Calculated properties

LAK on r²SCAN geometries gives an O atom (bonded to 2 In, 1 Ga and 1 Zn at 1.86 to 2.43 Å) in amorphous InGaZnO4 (cooled at 270 K/ps) (defect-free, quenched sample 7) (remark: such values missed their lab check; a learned potential made the glass) a ¹⁷O NMR quadrupolar coupling parameter C_Q of -3.36 MHz.